Simulation summary

trigonal Al₃Cu₂ in P3̄m1, unsupported Ø 0.74 nm nanowire with [21̄1̄0] axial orientation, made, 12 atoms/cell, cell formula Al₇Cu₅, 300 K, I ∥ wire axis, site-projected within atomic spheres | r²SCAN (remark: partly reconstructed from the ideal cut) | ballistic conductance fraction at undercoordinated sites: 85.0 %
monoclinic HfO₂, sulfur–tungsten defect pair (S(O)–W(Hf)), charge +1, spin 1/2, on the O site with 4 Hf at a mean 2.20 Å, about C1 symmetry, nucleus: Hf with 7 O at 2.03 to 2.25 Å, 3.27 Å from the atom with the most spin, mean of 2 alike | r2SCAN on HSE06 geometries (remark: hardly checked against measurements for such a metal; the isotropic part lacks core polarization) | isotropic hyperfine coupling constant of ¹⁷⁷Hf: 8.66 MHz | axial part (A∥ − A_iso)/2 of the ¹⁷⁷Hf hyperfine tensor: 0.68 MHz
atomic I on tetragonal-phase MoSi₂(112), Si termination, precovered by 4.0 PF₃ groups per nm², slab cell with a surface area of 1.24 nm² | rev-vdW-DF2 (remark: the layer rearranges into a lower form than its reference; an adsorbed state may be short-lived; the layer has a lower arrangement that the search missed; the search may have missed a lower arrangement of the layer) | q_Bader(ads): -0.45 e | work function change upon adsorption, ΔΦ: 0.27 eV | highest harmonic vibrational frequency of the adsorbate: 121 1/cm
thermal ALD of Ni on Ni(111) from Ni(CH2CHCH2)2, then O2, then H2, doses: 10 Pa for 2 s then 100 Pa for 10 s then 100 Pa for 10 s, with 5 s purges | a mean-field microkinetic model on rev-vdW-DF2 (worse than guessing on published processes) (remark: this model missed its lab check; may miss an oxide, with no Hubbard U; the model has no sink for the precursor's carbon, so any that stays limits growth; the precursor may go on decomposing, so the real window may end far lower; the film may be impure; by-products leave only because the model's crowding weakens their binding) | ALD window lower temperature limit, 50–400 °C scan: 75 °C
underdense amorphous InGaZnO₄ of density 5.53 g/cm³, O atom (bonded to 1 In, 1 Ga and 1 Zn; 3.23 Å from the defect) at two interstitial H from a split H2 (charge 0; as one H on metal and a hydroxyl; the metals nearest to either H are Zn at 1.6 Å, Ga at 2.4 Å, Zn at 2.5 Å, Ga at 2.6 Å and Zn at 2.7 Å) | r²SCAN (remark: such values missed their lab check; a learned potential made the glass) | C_Q (e²qQ/h) of ¹⁷O: 5.91 MHz | asymmetry parameter of the nuclear quadrupole interaction: 0.32
InSb (F-43m) with Sn replacing 6.25% of the In atoms (9.0×10²⁰ cm⁻³), ordered array of charge-neutral dopants, undoped lattice constants from r2SCAN+rVV10 | r²SCAN (remark: the same calculation in HSE06 missed its lab check) | relative SOC correction to m_opt for the undoped host with rigid bands at the same electron concentration n: 1 %
wurtzite GaN in P6₃mc, beryllium–calcium defect pair (Be(Ga)–Ca(Ga)), total magnetic moment 1 μB for q = -1 and 0 μB for q = -2 | HSE06 (remark: the pair isn't bound at some charges) | charge-state transition level (1-/2-) referenced to the VBM: 1.41 eV | charge-state transition level (1-/2-) under the CBM: 1.81 eV
aqueous-phase Ge–Ge cleavage reaction of Ge(GeH₃)(OH)F-GeH₃ (a cluster model for Ge) with HF, 1 M etchant, 3 more waters treated explicitly, associative channel | LC-ωPBE-D3(BJ)/SMD//B3LYP-D4 (remark: this method missed its lab check; the change with temperature is unreliable; ωB97M-V's barriers for Ge and SiGe are far above those from measured etch rates) | log10 of the per-bond transition state theory rate in s⁻¹ at 80 °C in 1 M etchant: -12.0